Computed values

Task: estimate the LDA result for Al$_{3}$ScC$_{3}$ (P6$_{3}$/mmc).
Answer: calculated E$_{gap}$ (HOMO-LUMO) 0.000 eV

Task: estimate the r²SCAN result for CsNaK2Cl4 (Amm2).
Answer: ΔE$_{f}$ -2.04 eV atom⁻¹

Task: estimate the PET-OMat-S (machine-learned potential) result for SnGaCu$_{6}$ (P-6m2).
Answer: modulus of rigidity (Hill average) 40.29 GPa, Hill Young's modulus E$_{H}$ 108.1 GPa, elastic tensor component C$_{11}$ 155.0 GPa, elastic tensor component C$_{12}$ 92.57 GPa, elastic tensor component C$_{13}$ 85.89 GPa and elastic tensor component C$_{33}$ 182.6 GPa

Task: estimate the GFN1-xTB (tight binding) result for Al$_{5}$Ga$_{2}$PAs$_{6}$ (Cm).
Answer: V/N 22.2 Å³ per atom

Task: estimate the GGA-PBE result for a sheet of PdTa2S3Se3 (remark: doubtful).
Answer: E$_{vac}$ − E$_{F}$ 5.45 eV

Task: estimate the RPBE result for N-site O (site 2 of 4) in Si$_{2}$GeN$_{4}$ (P2$_{1}$/m) (1 in 16).
Answer: total spin moment m$_{s}$ of the cell 1 Bohr magnetons and maximum site-projected spin moment 0.409 Bohr magnetons

Task: estimate the r²SCAN result for a neutral O interstitial in Ge2InSbTe5 (P3m1) (36-atom cell, from the pure elements) (remark: doubtful: it includes the strain energy of another functional's geometry).
Answer: E$_{form}$ -1.16 eV

Task: estimate the PET-OMat-S (machine-learned potential) result for As substituting for S (next to 3 Nb) in NbMoS4 (P-6m2) (1 in 16) (remark: doubtful: it includes the strain energy of another functional's geometry).
Answer: energy of substitution 1.94 eV

Task: estimate the rev-vdW-DF2 result for VScSi$_{2}$ (Pmn2$_{1}$).
Answer: calculated E$_{gap}$ (HOMO-LUMO) 0.000 eV

Task: estimate the HSE06@PBE result for Zn$_{3}$MgO$_{4}$(010) surface (Cm) (4.9 Å film).
Answer: valence band maximum below the vacuum level 7.28 eV

Task: estimate the GGA-PBE result for CoMnS$_{2}$(10-10) surface (P-3m1) (5.7 Å film).
Answer: electronic density of states near the Fermi level (within about 0.2 eV) 0.700 states/eV per atom, spin polarisation near the Fermi level 33.55 % and maximum site-projected spin moment 1.894 Bohr magnetons

Task: estimate the GGA-PBEsol result for Ti$_{2}$ZrSr$_{3}$O$_{9}$ (P-3m1).
Answer: density ρ 5.237 g/cc, mean nearest-neighbor separation 2.118 angstrom, length of lattice vector a 5.614 angstrom, cell parameter along the c axis 6.898 angstrom and mean nearest-neighbour (NN) distance of strontium for a coordination number of 12 2.811 angstrom

Q: What does PET-MAD-S 1.6 (machine-learned potential) give for beta-diniobium nitride(11-20) surface (P-31m) (7.8 Å film)?
A: The E$_{surf}$ is 2.99 J m⁻².

Q: What does r²SCAN+D3(BJ) give for MoWSe$_{4}$ (C2/m)?
A: The average layer-to-layer distance is 6.516 angstrom.

Q: What does GGA-PBEsol give for TaP$_{4}$(001) surface (C2/c) (8.3 Å film)?
A: The mean nearest-neighbor separation is 2.238 angstrom, the slab thickness d between the centres of the outermost atoms is 6.670 angstrom and the closest atom–atom distance is 2.187 angstrom.

Q: What does r²SCAN give for Zn$_{5}$S$_{4}$Se (Imm2)?
A: The V/N is 20.1 Å³ per atom.

Task: estimate the r²SCAN result for PdZnMg$_{2}$(110) surface (Fm-3m) (4.6 Å film).
Answer: E$_{vac}$ − E$_{F}$ 3.71 eV

Q: What does SevenNet-0 (machine-learned potential) give for O-site N in rutile-type rhodium dioxide (1 in 16)?
A: The energy of substitution is 3.10 eV.

Q: What does PBE+D3(BJ) give for a free-standing 2D crystal of tin carbide?
A: The electron affinity (EA) is 3.60 eV.

Q: What does r²SCAN give for the (010) surface of CoWP (Pnma) (3.8 Å film)?
A: The calculated bandgap energy is 0.00 eV.

Task: estimate the GGA-PBEsol result for rock-salt sodium fluoride(001) surface (9.3 Å film).
Answer: valence band maximum below the vacuum level 6.82 eV

Q: What does LDA give for Al-site Sn (next to 3 As and 1 P) in Al$_{2}$PAs (R3m) (1 in 16) (remark: doubtful: it includes the strain energy of another functional's geometry)?
A: The energy of substitution is 1.72 eV.

Q: What does HSE06@PBE give for Ag$_{2}$GeS$_{3}$(010) surface (Cmc2$_{1}$) (7.0 Å film)?
A: The valence band maximum below the vacuum level is 6.58 eV.

Q: What does GGA-PBE give for Ag$_{2}$Y$_{3}$(100) surface (P4/mbm) (12.5 Å film)?
A: The electronic density of states near the Fermi level (within about 0.2 eV) is 1.162 states/eV per atom.